Computed values

formula  symmetry  case  functional  remark  Fermi contact hyperfine constant of ⁷⁵As [MHz]  ⁷⁵As anisotropic hyperfine constant b (A∥ = a + 2b) [MHz]
ZB GaAs  -  substitutional Sn on the Ga site paired with the Ga vacancy, charge -1, spin 1/2, about C1 symmetry, nucleus: As with 4 Ga at 2.45 to 2.48 Å, 4.07 Å from the atom with the most spin, the higher in isotropic coupling's size of 2 such  r²SCAN on HSE06 geometries  probably depends on the cell's size; sensitive to the k-mesh; the isotropic part lacks core polarization; in a test radical the isotropic part was over 25% off the all-electron value  25.6  18.9
wurtzite GaN  P63mc  As on N's site next to Ca on Ga's site, charge 0, spin 1/2, about C3v symmetry, nucleus: As with 3 Ga at 2.28 Å and 1 Ca at 2.63 Å, part of the defect and with the most spin  DD-PBE0 on HSE06 geometries  the isotropic part lacks core polarization  -19.9  229